Calculated properties

1. WN (P63mc), +0.8% biaxial strain in the (0001) plane: DFT-LDA average DOS within approximately ±0.4 eV of the Fermi level 0.375 states/eV per atom
2. ordered CoPTe0.625Se0.375 (P1): r2SCAN meta-GGA (remark: doubtful: the cell isn't fully relaxed) electron effective mass 1.31 m₀
3. Hf2GeSiO8 (P-4m2): HSE06@PBE computed energy gap 4.42 eV
4. TlNO2 (P3121), +2.4% biaxial strain in the (0001) plane: MACE-MPA-0 (machine-learned potential) mean atomic volume 18.5 Å³/atom
5. InGa5Sb3As3 (Pmm2): SevenNet-0 (machine-learned potential) mean atomic volume 27.6 Å³/atom
6. PSeF3 (Pmn2_1), at 8 GPa: DD-RSH-CAM computed energy gap 6.53 eV
7. Ge3Cl2Br4 (P-3m1), +2.4% biaxial strain in the (0001) plane: rev-vdW-DF2 orientationally averaged effective hole mass (harmonic average) 1.256 m₀, energy difference ΔE with respect to the unstrained lattice 4.344 meV/atom, mean in-plane stress σ_∥ (positive = tensile) 1.060 GPa
8. Mg4Hg4TeSSe6 (Cm): MACE-MPA-0 (machine-learned potential) mean atomic volume 29.3 Å³/atom
9. B2 MnPd: DFT (PBEsol) (remark: not the ground state) average DOS within approximately ±0.2 eV of the Fermi level 0.587 states/eV per atom, spin polarisation in the vicinity of the Fermi level -55.67 %, maximum site-projected spin moment 3.871 μB, spin-orbit-induced magnetic anisotropy energy (positive for an easy axis) 0.000 meV/atom, MCA energy density (+ easy axis, − easy plane) 0.000 MJ/m³, orbital moment m_orb of the most strongly magnetic element 0.006 μB; vs experimental value: MnPd (CuAuI type, P4/mmm): ordered moment 4.4 μB (for Mn, 298 K, neutron diffraction)
10. CaZrO3 (P4/mbm): mBJ electron effective mass 0.66 m₀
11. MnAl (Pm-3m), +1.5% uniaxial strain along [111], other dimensions held: HSE06 hybrid DFT total magnetic moment per atom 1.65 Bohr magnetons per atom
12. FePt3Co12 (P4/mmm): EAM (force field) minimum optical phonon frequency ω_min at the Γ point (imaginary modes negative) 59.87 cm-1
13. CoPt3Ni4 (Imm2), (100) plane strained biaxially by -1%: PBEsol+DMFT long-time d-shell moment in the paramagnet (maximum over sites) 1.418 μB, maximum short-time (τ = 0) d-shell moment 1.827 μB, m*/m_band 2.364
14. La2PdZnO6 (R-3): DFT (PBEsol) orientationally averaged effective hole mass (harmonic average) 2.269 m₀
15. double perovskite LiBa2O6I: HSE06 hybrid DFT mean atomic volume 13.7 Å³/atom
16. Ag4TeF2 (I4/mmm): revPBE0 computed smallest valence-to-conduction band gap at the same k-point 4.315 eV
17. hafnium germanate (HfGeO4) (Cmmm): HSE06 hybrid DFT computed smallest valence-to-conduction band gap at the same k-point 3.422 eV, isotropic shear modulus μ (Hill approximation) 126.7 GPa, Young's modulus (Voigt–Reuss–Hill average) 323.9 GPa, VRH Poisson's ratio 0.278, polycrystalline P-wave velocity 7.162 km s⁻¹, aggregate shear-wave velocity V_S 3.969 km s⁻¹
18. In12C2P3N (P1): HSE03 computed energy gap 0.00 eV
19. MoTaS2Se2 (P-6m2), (0001) plane strained biaxially by -0.8%: r2SCAN+rVV10 average DOS within approximately ±0.2 eV of the Fermi level 0.456 states/eV per atom
20. ThBi (R-3m), uniaxial strain ∥ [0001]: +2%, transverse dimensions constant: DFT (PBEsol) (remark: without LO-TO splitting) highest optical phonon frequency at Γ 123 cm-1
21. LaCrC2 (Amm2), at 2 GPa: BLYP average DOS within approximately ±0.2 eV of the Fermi level 0.368 states/eV per atom, average band velocity magnitude at E_F 2.564 10⁵ m/s, spin polarisation in the vicinity of the Fermi level 9.15 %, maximum site-projected spin moment 1.419 μB
22. Ti2W3Ni (C2), at 2 GPa: EAM (force field) (remark: doubtful) mean atomic volume 15.8 Å³/atom
23. MnWS2Se2 (P-3m1): rev-vdW-DF2 total magnetic moment per atom 0.47 Bohr magnetons per atom
24. SOI2 (P2_1/m): r2SCAN+D3(BJ) bulk modulus 10 GPa